Calculated properties

When the (10-12) facet of intermetallic HfTi2 (P6/mmm) is calculated with r²SCAN, the workfunction is 3.6 eV.

When the (211) facet of Heusler CuAuZn2 is calculated with r²SCAN, the workfunction is 4.5 eV.

We ran r²SCAN on the (001) facet of intermetallic CaPtZn (Cmcm) and found that its workfunction is 3.6 eV.

We ran r2SCAN+rVV10 on the (510) facet of Hf5N2 (hafnium nitride) (C2/c) and found that its workfunction is 4.1 eV.